Simulation summary

Task: estimate the DD-RSH-CAM result for interstitial F in Al4Sb3As (P-43m) (an ordered alloy).
Answer: distance from the F atom to its nearest neighbour, Al (charge +1) 1.72 Å and distance from the F atom to its nearest neighbour, Al (charge -1) 1.88 Å